Simulation summary

| Crystal | Functional | Remark | Thermochemical threshold E_th(0 K) [eV] |
|---|---|---|---|
| gas-phase dissociative ionization e⁻ + Si(nBu)F3 → Si(nBu)F2⁺ + F + 2 e⁻ | B2GP-PLYP-D3(BJ)//ωB97X-D3(BJ) | not checked against measurements | 13.97 |
| gas-phase dissociative electron attachment e⁻ + FeCp(NH2) → Fe(NH2)⁻ + Cp | r²SCAN-D4//ωB97X-D3(BJ) | not checked against measurements | 2.63 |